1T-TiTe2, under -1.6% of biaxial strain in the (0001) plane | r²SCAN+rVV10 | average DOS within approximately ±0.4 eV of the Fermi level: 0.452 states/eV per atom
Hf2ZrTiSi4 (Pm), Y substituting for Hf (site 2 of 2), under +4.5% of biaxial strain in the (001) plane (on the ordered crystal's own axes), 25% Y | WC | average DOS within approximately ±0.4 eV of the Fermi level: 0.374 states/eV per atom